r2SCAN meta-GGA predicts that Rh6PdPt (space group C2/m, #12) has a Pt-site Vzz of -2.30 ×10²¹ V/m² and an EFG asymmetry (Pt) of 0.36.
r2SCAN meta-GGA predicts that Sr4Pt2Ag (space group R-3m, #166) has a Pt-site Vzz of -1.14 ×10²¹ V/m² and an EFG asymmetry (Pt) of 0.00.